Q: What does r2SCAN give for a neutral scandium self-interstitial in Sc2TiGa9 [P4/mmm] (supercell size: 24 atoms, reference: pure elements)?
A: The ΔE_f is 2.67 eV.

Task: estimate the SevenNet-l3i5 (machine-learned potential) result for a neutral arsenic vacancy in Na2ThAs2 [P-3m1] (supercell size: 45 atoms, reference: pure elements).
Answer: ΔE_f 2.41 eV

Q: What does HSE06 give for a neutral Y vacancy in Mg2YBiO6 [R3] (40-atom cell, from the pure elements) (remark: doubtful: it includes the strain energy of another functional's geometry)?
A: The ΔE_f is 14.10 eV.

Q: What does r2SCAN+D3(BJ) give for a neutral arsenic vacancy in YZnAsO [R-3m] (supercell size: 32 atoms, reference: pure elements) (remark: doubtful)?
A: The ΔE_f is 2.90 eV.

Task: estimate the mBEEF result for a neutral Sc interstitial in ScCu6O8 [Fm-3m] (30-atom cell, from the pure elements) (remark: doubtful: it includes the strain energy of another functional's geometry).
Answer: ΔE_f -3.31 eV

Q: What does PBEsol give for a neutral strontium vacancy in NaSr4B3N6 [Im-3m] (supercell size: 28 atoms, reference: pure elements)?
A: The ΔE_f is 6.49 eV.

Q: What does HSE06 give for a neutral oxygen vacancy (site 3 of 3) in keatite (SiO2) (36-atom supercell, O-rich conditions)?
A: The ΔE_f is 5.61 eV.

Q: What does HSE06 give for a neutral O vacancy (next to 1 Pb, 1 Ti and 1 Zr) in Pb2ZrTiO6 [Cm] (40-atom cell, from the pure elements)?
A: The ΔE_f is 5.07 eV.

Task: estimate the PET-OMAD-S (machine-learned potential) result for neutral antisite germanium on the aluminum sublattice in CaPt2AlGe [P4/nmm] (supercell size: 30 atoms, reference: pure elements).
Answer: ΔE_f 0.53 eV

Q: What does PET-OMat-S (machine-learned potential) give for a neutral indium vacancy in zinc blende InSb [F-43m] (32-atom supercell, Sb-rich conditions)?
A: The ΔE_f is 1.92 eV.

Task: estimate the PBEsol result for a neutral Ga vacancy in MnRh3Ga2 [P-3m1] (36-atom cell, from the pure elements).
Answer: ΔE_f 3.21 eV

Task: estimate the r2SCAN+D3(BJ)-ATM result for neutral antisite sulfur on the molybdenum sublattice (next to 3 S and 3 Se) in WMo2S3Se3 [P3m1] (supercell size: 36 atoms, reference: pure elements).
Answer: ΔE_f 6.15 eV

Task: estimate the SevenNet-l3i5 (machine-learned potential) result for a neutral nickel self-interstitial in NiCuTe [F-43m] (supercell size: 24 atoms, reference: pure elements).
Answer: ΔE_f 0.42 eV

Q: What does PBEsol give for neutral antisite tellurium on the yttrium sublattice (next to 3 Se and 3 Te) in Y8ZnTe4Se3 [R-3m] (supercell size: 32 atoms, reference: pure elements)?
A: The ΔE_f is 2.63 eV.

Task: estimate the r2SCAN+rVV10 result for a neutral oxygen vacancy in LiMnO2 [Fddd] (supercell size: 32 atoms, reference: pure elements).
Answer: ΔE_f 4.45 eV

Q: What does LDA give for a neutral zinc vacancy in Tl2ZnSiTe4 [I-42m] (supercell size: 32 atoms, reference: pure elements)?
A: The ΔE_f is 1.89 eV.

Q: What does HSE06 give for a neutral rhodium vacancy in CaMnRhP2 [I-4m2] (supercell size: 25 atoms, reference: pure elements) (remark: doubtful: it includes the strain energy of another functional's geometry)?
A: The ΔE_f is 2.34 eV.

Q: What does r2SCAN+D3(BJ) give for a neutral fluorine vacancy in K2AgCuF6 [I4/mmm] (supercell size: 30 atoms, reference: pure elements)?
A: The ΔE_f is 2.81 eV.

Task: estimate the PBEsol result for neutral antisite molybdenum on the selenium sublattice (next to 2 Mo and 1 W) in a sheet of WMoVSe6 (supercell size: 27 atoms, reference: pure elements).
Answer: ΔE_f 3.98 eV

Task: estimate the SevenNet-l3i5 (machine-learned potential) result for a neutral copper vacancy in Ir2NiCu2Al3 [Cmm2] (supercell size: 32 atoms, reference: pure elements).
Answer: ΔE_f 0.90 eV

Q: What does PBEsol give for a neutral Fe vacancy (site 1 of 2) in Sr2LaFe3O9 [P-3m1] (45-atom cell, from the pure elements)?
A: The ΔE_f is 3.55 eV.

Task: estimate the HSE06 result for a neutral molybdenum vacancy (next to 8 Mo) in ordered W0.375Mo0.625 [Im-3m] (32-atom supercell, W-rich conditions) (remark: doubtful: it includes the strain energy of another functional's geometry).
Answer: ΔE_f 3.95 eV

Task: estimate the HSE06 result for a neutral In-on-Al antisite (site 3 of 4) in InAl4P4As [Imm2] (30-atom cell, from the pure elements) (remark: doubtful: it includes the strain energy of another functional's geometry).
Answer: ΔE_f 0.80 eV

Q: What does PET-OMAD-S+D3(BJ) (machine-learned potential) give for a neutral sulfur vacancy in Sr3SSe2 [P-3m1] (supercell size: 24 atoms, reference: pure elements)?
A: The ΔE_f is 5.33 eV.